Computed values

HSE06 hybrid DFT gives Ca4FeN4 (Ibca) a calculated minimum direct band gap of 1.79 eV.